Formula & System & Theory & Remark & Energetically favored charge state with E$_{F}$ at the VBM of silicon [e] & Thermodynamically stable charge state for E$_{F}$ at the Si CBM [e] \\
\hline
a Si dangling bond (backed by two Si and one O) near the interface of SiO2 on Si(001) under 1.5% biaxial tension & 0.8 Å into the Si from interface 2 & HISS & one site in one model; shallow levels aren't counted & 1 & 0.00 \\
a Si dangling bond (backed by two Si and one O) near the interface of Al-doped HfO2/SiO2 on Si(001) & 0.6 Å into the Si from interface 1, the upper (001) face of Si against SiO2 & HISS & one site in one model; shallow levels aren't counted & 1 & 0.00 \\